Simulation summary

ScIn3Se6 (P-4m2) | r2SCAN+rVV10 | magnetic moment per atom: 0.00 μB per atom